bare Ru(0001), HfCl4 adsorbed on a full inhibitor layer of butyltrihydroxysilane (bound by Si(nBu)(OH)3 → SiC4H11O3* + ½ H2; 5.1 per nm²), 1.57 nm² cell; optB88-vdW//r²SCAN+rVV10 (remark: not checked against measurements); molecular adsorption energy (negative if bound): -0.49 eV
bare W(110), MoCl5 adsorbed on a full inhibitor layer of octylphosphonic acid (bound by OctPO3H2 → PC8H18O3* + ½ H2; 5.4 per nm²), 1.48 nm² cell; transition-state theory on rev-vdW-DF2//r²SCAN+rVV10 (remark: not checked against measurements; each molecule is taken to wait as the bound ion; the adsorbed precursor is ionized, so this holds only at about one per cell; with estimated vibrations); Arrhenius activation energy of molecular desorption (400 °C): 1.31 eV; log10 of the rate constant of molecular desorption in s⁻¹ (250 °C): 4.2; log10 of the rate constant of molecular desorption in s⁻¹ (400 °C): 7.0; log10 of the rate constant of molecular desorption in s⁻¹ (550 °C): 8.8
native-oxide model for ruthenium consisting of a disordered RuO2 layer on Ru(0001) with 3.8 OH per square nanometre, bis(ethylcyclopentadienyl)ruthenium adsorbed on a full inhibitor layer of butanethiol (bound by BuSH + OH* → C4H9S* + H2O; 3.8 per nm²), 1.57 nm² cell, gas at 10 Pa; transition-state theory on rev-vdW-DF2//r²SCAN+rVV10 (remark: not checked against measurements; its electronic state is in doubt; one patch of a glass that a learned potential made; with estimated vibrations); log10 of the equilibrium fractional coverage by the intact molecule, ignoring reactions (250 °C): -9.4
amorphous HfO2 with 6.7 OH per nm² after the reaction O-H* + Ru(C6H6)(chd) → O-Ru(C6H6)(chd·H)*, H2 adsorbed, 1.19 nm² cell; ωB97M-V//r²SCAN+rVV10 (remark: not checked against measurements; one patch of a glass that a learned potential made); molecular adsorption energy (negative if bound): -0.14 eV
hydroxylated ZrO2(-111) in the monoclinic phase, with 4.5 bridging OH/nm², reaction O-H* + Mo(cht)(CO)3 → O-Mo(CO)3(cht·H)* (Mo(cht)(CO)3 = tricarbonyl(cycloheptatriene)molybdenum), 1.33 nm² cell, gas at 10 Pa; transition-state theory on rev-vdW-DF2//r²SCAN+rVV10 (remark: this method missed its lab check on sticking probabilities; a lower, reacted state exists; includes a rearrangement of the surface); Arrhenius activation energy of the reaction from the adsorbed state (250 °C): 0.54 eV; log10 of the rate constant of the reaction from the adsorbed state in s⁻¹ (250 °C): 7.0; log10 of the forward rate per site in s⁻¹, ignoring the reverse reaction (250 °C): -0.2
amorphous Al2O3 slab terminated by 7.2 F per nm², reaction F* + HfCl4 → Cl* + HfFCl3, 1.11 nm² cell; r²SCAN+rVV10 (remark: one patch of a glass that a learned potential made; other bonds change too; the saddle may be that of another motion; the slab has a lower form); zero-point correction to the transition-state energy (relative to the separated reactants): 0.02 eV
bare Cu(111), reaction [C2H3O2]* + HfCp2Me2 → Me* + [C2H3O2]Hf(C5H5)2Me* (HfCp2Me2 = bis(cyclopentadienyl)dimethylhafnium) at a full inhibitor layer of acetic acid (bound by AcOH → C2H3O2* + ½ H2; 6.7 per nm²), 1.48 nm² cell; optB88-vdW//r²SCAN+rVV10 (remark: not checked against measurements; a product has no bond to the surface, and might desorb); reaction energy (from the separated reactants to the adsorbed products): -0.79 eV
TiN (100), bare, reaction [C5H7N2]* + Mo(CO)6 → [C5H7N2]Mo(CO)5* + CO at a full inhibitor layer of 1,3-dimethylimidazol-2-ylidene (bound by IMe → C5H7N2* + ½ H2; 3.4 per nm²), 1.78 nm² cell, gas at 10 Pa; transition-state theory on optB88-vdW//r²SCAN+rVV10 (remark: not checked against measurements; from a constrained structure, not a true saddle; its electronic state is in doubt; the adsorbed precursor is ionized, so this holds only at about one per cell; with estimated vibrations); log10 of the rate constant of the reaction from the adsorbed state in s⁻¹ (250 °C): -22.4
bare molybdenum(110), reaction HfCp2Me2 → C12H15Hf* + H* (by C-H scission; HfCp2Me2 = bis(cyclopentadienyl)dimethylhafnium), 1.12 nm² cell, gas at 10 Pa; transition-state theory on r²SCAN+rVV10 (remark: this method missed its lab check on sticking probabilities; a lower path may exist; other bonds change too; the adsorbed molecule has a nearly broken bond; the saddle may be that of another motion; with estimated vibrations); log10 of the prefactor of the reaction from the adsorbed state in s⁻¹ (250 °C): 12.2; log10 of the rate constant of the reaction from the adsorbed state in s⁻¹ (250 °C): 1.6
β-Si3N4(0001) with 6.0 OH and 6.0 NH per nm², carrying the product of O-H* + Mo(C6H6)2 → O-Mo(C6H6)(C6H6·H)*, reaction Mo(C6H6)(C6H6·H)* + H2 → MoH(C6H6)(C6H6·H)* + H* (with that H on an atom that held the fragment), 1.50 nm² cell; ωB97M-V//r²SCAN+rVV10 (remark: not checked against measurements; a product has no bond to the surface, and might desorb; other bonds change too; the slab has a lower form); reaction energy (from the separated reactants to the adsorbed products): -0.43 eV
4H-SiC(0001), with one H on each top Si atom, reaction Si-H* + MoCl5 → Si-Cl* + MoHCl4, 0.98 nm² cell, gas at 10 Pa; transition-state theory on r²SCAN+rVV10 (remark: this method missed its lab check on sticking probabilities; on the hexagonally stacked one of this polytype's two terraces); Arrhenius activation energy of the reaction from the adsorbed state (250 °C): 1.42 eV; log10 of the prefactor of the reaction from the adsorbed state in s⁻¹ (250 °C): 11.8; log10 of the rate constant of the reaction from the adsorbed state in s⁻¹ (250 °C): -1.9; log10 of the reverse rate constant in s⁻¹ (250 °C): -5.4; log10 of the reaction probability per collision (250 °C): -16.0
Si0.5Ge0.5(100), with OH on each dimer's Si and H on its Ge, on alternate sides of the row, bis(ethylcyclopentadienyl)ruthenium adsorbed on a full inhibitor layer of (dimethylamino)trimethylsilane (bound by SiMe3(NMe2) + H* → SiC3H9* + C2H7N; 3.3 per nm²), less one molecule per cell,, 1.22 nm² cell, gas at 10 Pa; transition-state theory on HSE06-D3(BJ)//r²SCAN+rVV10 (remark: not checked against measurements; one random arrangement of the alloy; with estimated vibrations); log10 of the equilibrium fractional coverage by the intact molecule, ignoring reactions (250 °C): -5.6
bare cobalt(0001), reaction Mo(PhEt)2 → C16H19Mo* + H* (by C-H scission; Mo(PhEt)2 = bis(ethylbenzene)molybdenum), 1.47 nm² cell, gas at 10 Pa; transition-state theory on rev-vdW-DF2//r²SCAN+rVV10 (remark: this method missed its lab check on sticking probabilities; a higher saddle may lie on the way; a lower path may exist; a structure isn't fully relaxed; with estimated vibrations); log10 of the reaction probability per collision (250 °C): 0.0
amorphous WO3 with 4.1 OH per nm² (a model of tungsten's native oxide), carrying the product of MoF6 → MoF5* + F*, H2 adsorbed, 1.46 nm² cell; HSE06-D3(BJ)//r²SCAN+rVV10 (remark: not checked against measurements; one patch of a glass that a learned potential made; the precursor's own reaction is doubtful); molecular adsorption energy (negative if bound): -0.13 eV
amorphous SiO2 with 4.1 OH per nm², reaction O-H* + MoO2Cl2 → O-MoO2Cl* + HCl at a full inhibitor layer of (dimethylamino)dimethyl(3,3,3-trifluoropropyl)silane (bound by SiMe2(C2H4CF3)(NMe2) + H* → SiC5H10F3* + C2H7N; 2.1 per nm²), 1.45 nm² cell, gas at 10 Pa; transition-state theory on HSE06-D3(BJ)//r²SCAN+rVV10 (remark: not checked against measurements; an unconfirmed saddle; one patch of a glass that a learned potential made; the slab has a lower form; with estimated vibrations); Arrhenius activation energy of the reaction from the adsorbed state (400 °C): 0.78 eV; log10 of the rate constant of the reaction from the adsorbed state in s⁻¹ (400 °C): 5.8; log10 of the reverse rate constant in s⁻¹ (400 °C): 11.6; log10 of the reaction probability per collision (400 °C): -7.6
dimerized Si(100) (2×1) with one Si-Cl bond on every dimer atom vs. a-SiO2 with [OH] = 4.1 nm⁻², initial uptake of RuO4 with no inhibitor, precursor at 10 Pa; transition-state theory on r²SCAN+rVV10 (no better than guessing on published processes) (remark: this method missed its lab check on sticking probabilities; first steps on ideal surfaces, not a film's selectivity; one patch of a glass that a learned potential made; the limits are for a further step that takes 1 s or no time; the slab has a lower form; this approach missed its lab check on selectivity; uptake on Cl-terminated Si may be too high); lower limit of log10 of the uptake rate on Cl-terminated Si over that on SiO2 (150 °C): 11.3; lower limit of log10 of the uptake rate on Cl-terminated Si over that on SiO2 (250 °C): 10.0; lower limit of log10 of the uptake rate on Cl-terminated Si over that on SiO2 (350 °C): 9.1; upper limit of log10 of the uptake rate on Cl-terminated Si over that on SiO2 (150 °C): 23.4; upper limit of log10 of the uptake rate on Cl-terminated Si over that on SiO2 (250 °C): 22.0; upper limit of log10 of the uptake rate on Cl-terminated Si over that on SiO2 (350 °C): 21.1
Si(100)-(2×1), with one H on each dimer atom, reaction Hf(OiPr)4 → HfC12H28O4(H)* (in which the surface's Si-H bond parts, with what it took from the surface in brackets; Hf(OiPr)4 = tetraisopropoxohafnium), 2.36 nm² cell; r²SCAN+rVV10 (remark: other bonds change too); length of the new O-Si bond in the product: 1.70 Å
bare platinum(111), reaction MoO2(acac)2 → C10H13MoO6* + H* (by C-H scission; MoO2(acac)2 = bis(acetylacetonato)dioxomolybdenum), 1.67 nm² cell; optB88-vdW//r²SCAN+rVV10 (remark: r2SCAN+rVV10 missed its lab check on barriers; its electronic state is in doubt); activation barrier (from the adsorbed state): 0.71 eV; transition-state energy (relative to the separated reactants): -1.01 eV
bare rhodium(111), reaction [C5H14NSi]* + Hf(NMe2)4 → NMe2* + [C5H14NSi]Hf(NMe2)3* (Hf(NMe2)4 = tetrakis(dimethylamido)hafnium) at a full inhibitor layer of (dimethylamino)trimethylsilane (bound by SiMe3(NMe2) → SiC5H14N* + ½ H2; 2.0 per nm²), 0.99 nm² cell, gas at 10 Pa; transition-state theory on optB88-vdW//r²SCAN+rVV10 (remark: not checked against measurements; from a constrained structure, not a true saddle; its electronic state is in doubt; r2SCAN+rVV10's magnetism here may be an artefact; with estimated vibrations); log10 of the rate constant of the reaction from the adsorbed state in s⁻¹ (250 °C): -29.5